compound & symmetry & system & functional & remark & result \\
\hline
Os$_{2}$N & P6$_{3}$/mmc & - & DFT-HSE06 & - & lowest q = 0 optical phonon frequency ν$_{opt}$ (minus sign if imaginary) 32.14 cm^-1 \\
ScPdGa5 & P4/mmm & - & HISS & - & lowest q = 0 optical phonon frequency ν$_{opt}$ (minus sign if imaginary) 93.62 cm^-1 \\
In$_{5}$GaAs$_{2}$Sb$_{4}$ & C2 & biaxially strained by +4.5% in the (001) plane, cell otherwise fixed & PET-OMAD-S (machine-learned potential) & - & lowest q = 0 optical phonon frequency ν$_{opt}$ (minus sign if imaginary) 45.40 cm^-1 \\
Ti$_{2}$Sn & I4/mmm & under +1.2% shear between [001] and [100] & rev-vdW-DF2 & - & lowest q = 0 optical phonon frequency ν$_{opt}$ (minus sign if imaginary) 174.9 cm^-1 \\
TiBiS$_{2}$ & P$\bar{6}$m2 & in the TiBiSe$_{2}$ lattice & DFT-r2SCAN & - & lowest q = 0 optical phonon frequency ν$_{opt}$ (minus sign if imaginary) -54.32 cm^-1 \\
CsHgInBr$_{6}$ & P312 & - & DFT (LDA) & - & lowest q = 0 optical phonon frequency ν$_{opt}$ (minus sign if imaginary) 22.58 cm^-1 \\
Sc$_{2}$ZnHfO$_{6}$ & R3 & - & r²SCAN+D3(BJ) & - & lowest q = 0 optical phonon frequency ν$_{opt}$ (minus sign if imaginary) 114.9 cm^-1; ε$_{∞}$ (isotropic average) 4.359; n$_{∞}$ (orientational average) 2.088; extraordinary minus ordinary refractive index -0.074 \\
Al$_{4}$AsSbBi$_{2}$ & P2/m & - & PET-MAD-S 1.6 (machine-learned potential) & - & lowest q = 0 optical phonon frequency ν$_{opt}$ (minus sign if imaginary) 29.92 cm^-1 \\
Al$_{3}$InS$_{6}$ & Cm & (001) biaxial strain, ε = +2% & DFT-r2SCAN & - & lowest q = 0 optical phonon frequency ν$_{opt}$ (minus sign if imaginary) 63.19 cm^-1; ε$_{∞}$ (isotropic average) 4.019; n$_{∞}$ (orientational average) 2.005 \\
VSe & P6$_{3}$/mmc & (0001) biaxial strain, ε = -2.4% & DFT-HSE06 & not the ground state & lowest q = 0 optical phonon frequency ν$_{opt}$ (minus sign if imaginary) 161.4 cm^-1 \\
Mg$_{2}$Y$_{6}$Ga$_{3}$Si & I4mm & biaxially strained by -2.4% in the (001) plane, cell otherwise fixed & DFT-PBEsol & - & lowest q = 0 optical phonon frequency ν$_{opt}$ (minus sign if imaginary) 84.63 cm^-1 \\
Mg$_{2}$CoSn & P6$_{3}$/mmc & uniaxially strained by +2% along [11$\bar{2}$0], zero transverse strain & SevenNet-0 (machine-learned potential) & - & lowest q = 0 optical phonon frequency ν$_{opt}$ (minus sign if imaginary) 78.15 cm^-1 \\
TaNi$_{5}$ & Cmmm & biaxially strained by -2.25% in the (001) plane, cell otherwise fixed & PET-OMat-S (machine-learned potential) & - & lowest q = 0 optical phonon frequency ν$_{opt}$ (minus sign if imaginary) 154.7 cm^-1 \\
H & P6$_{3}$/mmc & at a pressure of 1 GPa & PET-MAD-S 1.6+D3(BJ) (machine-learned potential) & - & lowest q = 0 optical phonon frequency ν$_{opt}$ (minus sign if imaginary) -336.9 cm^-1 \\
PbSi7C2Ge6 & Imm2 & - & DFT-r2SCAN & - & lowest q = 0 optical phonon frequency ν$_{opt}$ (minus sign if imaginary) 33.82 cm^-1 \\
Rh$_{2}$InSn & P4/mmm & - & DFT-HSE06 & - & lowest q = 0 optical phonon frequency ν$_{opt}$ (minus sign if imaginary) 105.7 cm^-1 \\